We ran r2SCAN + harmonic transition-state theory on an N dangling bond (backed by two Si) near the interface of nitrided SiO2 on Si(001) (1.9 Å into the amorphous SiO2 from interface 2, total charge -1, reaction: N-H → bare N + H in a nearby bond) (remark: one path at one site in one model; the products have a lower arrangement; only H's modes are counted; no tunnelling; not checked against measurements) and found that its KIE (k_H/k_D) of the reverse reaction at 125 °C is 1.6 and its KIE (k_H/k_D) of the reverse reaction at 400 °C is 1.5.
When an O vacancy near the interface of amorphous SiO2 on amorphous InGaZnO4 (model 2) (1.3 Å into the amorphous InGaZnO4 from interface 2, total charge 0, reaction: the O vacancy + H2 → 2 H on its cations) is calculated with r2SCAN + harmonic transition-state theory (remark: one path at one site in one model; an end point may not be fully relaxed; more than one step, with one saddle converged; only H's modes are counted; no tunnelling; not checked against measurements), the KIE (k_H/k_D) of the reverse reaction at 125 °C is 1.8 and the KIE (k_H/k_D) of the reverse reaction at 400 °C is 1.6.
When Si• with Ge, O and Si back bonds near the interface of HfO2/SiO2 on Si0.75Ge0.25(001) coherently strained to Si (0.6 Å into the Si0.75Ge0.25 from interface 1, the upper (001) face of Si0.75Ge0.25 against SiO2, total charge +1, reaction: Si-H → bare Si + H in a nearby bond) is calculated with r2SCAN + harmonic transition-state theory (remark: one path at one site in one model; only H's modes are counted; no tunnelling; the same calculation in HSE06 missed its lab check), the KIE (k_H/k_D) of the reverse reaction at 125 °C is 1.8 and the KIE (k_H/k_D) of the reverse reaction at 400 °C is 1.6.
We ran r2SCAN + harmonic transition-state theory on a Si dangling bond back-bonded to three O atoms near the interface of SiO2 on Si0.75Ge0.25(001) strained to Si (3.6 Å into the amorphous SiO2 from interface 2, total charge 0, reaction: Si-H + H2O → Si-OH + H2) (remark: one path at one site in one model; the products have a lower arrangement; only H's modes are counted; no tunnelling; not checked against measurements) and found that its KIE (k_H/k_D) of the reverse reaction at 125 °C is 1.7 and its KIE (k_H/k_D) of the reverse reaction at 400 °C is 1.8.
When an O vacancy near the interface of amorphous Al2O3 on bixbyite In2O3(001) (2.4 Å into the bixbyite In2O3 from interface 1, total charge +1, reaction: H in the O vacancy → the vacancy + H on a nearby anion) is calculated with r2SCAN + harmonic transition-state theory (remark: one path at one site in one model; the products have a lower arrangement; only H's modes are counted; no tunnelling; not checked against measurements), the KIE (k_H/k_D) of the reverse reaction at 125 °C is 4.6 and the KIE (k_H/k_D) of the reverse reaction at 400 °C is 2.5.
When a Si dangling bond (backed by two Si and one Ge, a model of the Pb1 centre) near the interface of SiO2 on Si0.5Ge0.5(001) pseudomorphic to Si (1.0 Å into the Si0.5Ge0.5 from interface 1, total charge +1, reaction: Si-H + H on an anion → bare Si + H2) is calculated with r2SCAN + harmonic transition-state theory (remark: one path at one site in one model; the products have a lower arrangement; a lower spin state wasn't relaxed; only H's modes are counted; no tunnelling; the same calculation in HSE06 missed its lab check), the KIE (k_H/k_D) of the reverse reaction at 125 °C is 1.9 and the KIE (k_H/k_D) of the reverse reaction at 400 °C is 1.9.
We ran r2SCAN + harmonic transition-state theory on a Si dangling bond (backed by two C and one N) near the interface of nitrided SiO2 on 4H-SiC(11-20) (0.6 Å into the 4H-SiC from interface 2, total charge +1, reaction: Si-H + H on an anion → bare Si + H2) (remark: one path at one site in one model; only H's modes are counted; no tunnelling; the same calculation in HSE06 missed its lab check) and found that its KIE (k_H/k_D) of the reverse reaction at 125 °C is 2.1 and its KIE (k_H/k_D) of the reverse reaction at 400 °C is 2.0.
When oxygen vacancy near the a-ZrO2/a-SiO2 interface (2.7 Å into the amorphous ZrO2 from interface 1, total charge +1, reaction: H in the O vacancy → the vacancy + H on a nearby anion) is calculated with r2SCAN + harmonic transition-state theory (remark: one path at one site in one model; the products have a lower arrangement; only H's modes are counted; no tunnelling; not checked against measurements), the KIE (k_H/k_D) of the reverse reaction at 125 °C is 1.7 and the KIE (k_H/k_D) of the reverse reaction at 400 °C is 1.5.
We ran r2SCAN + harmonic transition-state theory on oxygen vacancy near the a-HfO2/a-SiO2 interface (5.5 Å into the amorphous HfO2 from interface 1, total charge 0, reaction: the O vacancy + H2 → 2 H on its cations) (remark: one path at one site in one model; only H's modes are counted; no tunnelling; not checked against measurements) and found that its KIE (k_H/k_D) of the reverse reaction at 125 °C is 1.3 and its KIE (k_H/k_D) of the reverse reaction at 400 °C is 1.2.
We ran r2SCAN + harmonic transition-state theory on an O vacancy near the interface of amorphous Al2O3 on amorphous InGa3Zn2O8 (5.1 Å into the amorphous Al2O3 from interface 2, total charge +1, reaction: H in the O vacancy → the vacancy + H on a nearby anion) (remark: one path at one site in one model; the products have a lower arrangement; only H's modes are counted; no tunnelling; not checked against measurements) and found that its KIE (k_H/k_D) of the reverse reaction at 125 °C is 3.4 and its KIE (k_H/k_D) of the reverse reaction at 400 °C is 2.2.
When a Si dangling bond (backed by three Si, a centre of the Pb family) near the interface of Si2N2O on Si(001) (0.8 Å into the Si from interface 1, total charge +1, reaction: Si-H → bare Si + H in a nearby bond) is calculated with r2SCAN + harmonic transition-state theory (remark: one path at one site in one model; only H's modes are counted; no tunnelling; the same calculation in HSE06 missed its lab check), the KIE (k_H/k_D) of the reverse reaction at 125 °C is 1.7 and the KIE (k_H/k_D) of the reverse reaction at 400 °C is 1.5.
When Si dangling bond with two Si and one O back bonds near the Si(001)/HfO2 interface (0.6 Å into the Si from interface 2, the lower (001) face of Si against HfO2, total charge +1, reaction: Si-H → bare Si + H in a nearby bond) is calculated with r2SCAN + harmonic transition-state theory (remark: one path at one site in one model; only H's modes are counted; no tunnelling; the same calculation in HSE06 missed its lab check), the KIE (k_H/k_D) of the reverse reaction at 125 °C is 1.8 and the KIE (k_H/k_D) of the reverse reaction at 400 °C is 1.6.
When an O vacancy near the interface of amorphous Al2O3 on amorphous In3GaZn2O8 (2.2 Å into the amorphous Al2O3 from interface 1, total charge +1, reaction: H in the O vacancy → the vacancy + H on a nearby anion) is calculated with r2SCAN + harmonic transition-state theory (remark: one path at one site in one model; an end point may not be fully relaxed; more than one step, with one saddle converged; the products have a lower arrangement; only H's modes are counted; no tunnelling; not checked against measurements), the KIE (k_H/k_D) of the reverse reaction at 125 °C is 4.6 and the KIE (k_H/k_D) of the reverse reaction at 400 °C is 2.5.
When a dangling bond on an N atom bonded to two Si and one Ga, near Si3N4/polar-GaN interfaces (1.1 Å into the amorphous Si3N4 from interface 1, the Ga face, (0001), of GaN against Si3N4, total charge 0, reaction: N• + H2 → N-H + H) is calculated with r2SCAN + harmonic transition-state theory (remark: one path at one site in one model; the released atom ends up bonded, not free; the products have a lower arrangement; only H's modes are counted; no tunnelling; not checked against measurements), the KIE (k_H/k_D) of the reverse reaction at 125 °C is 1.0 and the KIE (k_H/k_D) of the reverse reaction at 400 °C is 1.1.
When a regular O atom near the interface of amorphous Al2O3 on β-Ga2O3(-201) (3.1 Å into the amorphous Al2O3 from interface 1, total charge +1, reaction: O-H → H on another O, sought towards the channel's middle) is calculated with r2SCAN + harmonic transition-state theory (remark: one path at one site in one model; only H's modes are counted, with one too many at the saddle; no tunnelling; not checked against measurements), the KIE (k_H/k_D) of the reverse reaction at 125 °C is 1.9 and the KIE (k_H/k_D) of the reverse reaction at 400 °C is 1.4.
We ran r2SCAN + harmonic transition-state theory on an O vacancy near the interface of amorphous Al2O3 on amorphous SiO2 (2.6 Å into the amorphous Al2O3 from interface 1, total charge +1, reaction: H in the O vacancy → the vacancy + H on a nearby anion) (remark: one path at one site in one model; the products have a lower arrangement; only H's modes are counted; no tunnelling; not checked against measurements) and found that its KIE (k_H/k_D) of the reverse reaction at 125 °C is 3.7 and its KIE (k_H/k_D) of the reverse reaction at 400 °C is 2.3.